Computed values

r²SCAN gives LaYScAlO6 in R3 an a-axis lattice constant of 5.617 Å, a lattice parameter c of 13.63 Å, a D<sub>calc</sub> of 5.294 g cm⁻³, an average nearest-neighbor distance of 2.024 Å, a d<sub>min</sub>(La–first shell) of 2.312 Å and a maximum first-shell La–neighbour separation r<sub>max</sub> of 2.312 Å.
HSE predicts that LaY<sub>2</sub>Sc<sub>3</sub>O<sub>9</sub> in Cm, No. 8 has a computed energy gap of 4.91 eV.
MACE-MPA-0 (machine-learned potential) gives CaPtS<sub>3</sub> in P6<sub>3</sub>/mmc, No. 194 (remark: doubtful: it relaxed to a cell whose proportions differ from the given one's by over 8%) a formation energy of -0.76 eV per atom.
r²SCAN predicts that In<sub>2</sub>HfBr<sub>2</sub>I<sub>4</sub> in C2/m, No. 12 (biaxially strained by +1.5% in the (100) plane) has a mean atomic volume of 39.1 Å3/atom.